First-principles data

| compound | space group | case | functional | remark | surface energy per unit area [J m-2] |
|---|---|---|---|---|---|
| HgZn3S3Se | R3m, #160 | (11-20) surface plane, thickness t = 3.9 Å | PET-MAD-S 1.6+D3(BJ) (machine-learned potential) | - | 0.45 |
| Cs2SiH6 | Fm-3m, #225 | (110) surface plane, thickness t = 11.8 Å | SCAN | doubtful: it includes the strain energy of another functional's geometry | 0.21 |
| Mg3PtGa3Ge2 | P-62m, #189 | (10-10) surface plane, thickness t = 5.8 Å | PBEsol | - | 0.94 |
| BaCuSn2 | Cmcm, #63 | (001) surface plane, thickness t = 6.9 Å | r2SCAN | - | 0.78 |
| CsInBr2 | C2/c, #15 | (001) surface plane, thickness t = 13.3 Å | PET-OMAD-S (machine-learned potential) | - | 0.05 |
| ZnSnO3 | Pnc2, #30 | (010) surface plane, thickness t = 11.7 Å | HSE06 | - | 1.21 |
| CuGeP2 | I-42d, #122 | (110) surface plane, thickness t = 3.7 Å | PBEsol | - | 0.86 |
| Zr2Nb2C3 | C2/m | (001) surface, 16.0 Å film | LDA | doubtful: it includes the strain energy of another functional's geometry | 2.67 |
| ZrFe4Si2 | P42/mnm, #136 | (100) surface plane, thickness t = 10.3 Å | PBEsol | - | 2.92 |
| Fe4Pd4Ni | I4/mmm, #139 | (110) surface plane, thickness t = 11.4 Å | HSEsol | doubtful: it includes the strain energy of another functional's geometry | 1.75 |
| NiAs-type CoSb | P63/mmc, #194 | (11-20) surface plane, thickness t = 7.6 Å | SevenNet-0 (machine-learned potential) | - | 1.19 |
| Cu2SnS3 | Imm2, #44 | (010) surface plane, thickness t = 5.7 Å | PBEsol | - | 0.39 |
| Zr4CoAg | P4/mmm, #123 | (110) surface plane, thickness t = 4.5 Å | HSE12s | doubtful: it includes the strain energy of another functional's geometry | 1.85 |
| Nb5W3 | P4/mmm, #123 | (110) surface plane, thickness t = 11.4 Å | r2SCAN | - | 2.67 |
| SrZnSb2 | I4/mmm, #139 | (100) surface plane, thickness t = 8.7 Å | HSE06 | doubtful: it includes the strain energy of another functional's geometry | 0.48 |
| LaFe2PN | Cmcm, #63 | (100) surface plane, thickness t = 5.6 Å | PBEsol | - | 1.99 |
| Rb2HOCl | P21/m | (010) surface, 8.8 Å film | SevenNet-l3i5 (machine-learned potential) | - | 0.19 |
| MgZn4S4Se | Imm2, #44 | (100) surface plane, thickness t = 5.8 Å | HSE06 | - | 0.50 |
| CeTi2O6 | P-31m, #162 | (11-20) surface plane, thickness t = 5.1 Å | PBEsol | - | 0.84 |
| La5Cu4Zn | P4/mmm, #123 | (110) surface plane, thickness t = 5.1 Å | r2SCAN+D4 | doubtful: it includes the strain energy of another functional's geometry | 0.91 |
| Ti3In | I4/mmm, #139 | (100) surface plane, thickness t = 6.0 Å | PBEsol | - | 1.90 |
| InGaAs2 | P-4m2 | (100) surface, 6.2 Å film | AM05 | doubtful: it includes the strain energy of another functional's geometry | 0.59 |
| Sn3AsTe2 | I4/mmm, #139 | (110) surface plane, thickness t = 9.1 Å | HSE06 | doubtful: it includes the strain energy of another functional's geometry | 0.22 |
| IrCo | P-3m1 | (10-10) surface, 9.2 Å film | r2SCAN | doubtful: it includes the strain energy of another functional's geometry | 2.32 |
| CeCuOS | P4/nmm | (100) surface, 5.8 Å film | PBEsol | - | 0.98 |
| Al2GeTe | I-42d | (110) surface, 10.5 Å film | SCAN | doubtful: it includes the strain energy of another functional's geometry | 0.71 |
| MgHg3Te4 | R3m, #160 | (11-20) surface plane, thickness t = 11.5 Å | r2SCAN+D3(BJ)-ATM+SOC | doubtful: it includes the strain energy of another functional's geometry | 0.29 |
| AgCuO2 | P21/c, #14 | (010) surface plane, thickness t = 9.8 Å | r2SCAN | - | 1.28 |
| GeSiO4 | P21/c, #14 | (001) surface plane, thickness t = 7.0 Å | r2SCAN | - | 1.89 |
| Zr2Ni2GeSb | I-42d | (110) surface, 4.2 Å film | SevenNet-l3i5 (machine-learned potential) | - | 1.36 |
| YInO3 | Pnma | (100) surface, 11.6 Å film | r2SCAN+rVV10 | - | 1.58 |
| Ca2Pd6Sb | C2/m, #12 | (100) surface plane, thickness t = 4.7 Å | PET-MAD-S 1.6 (machine-learned potential) | - | 1.21 |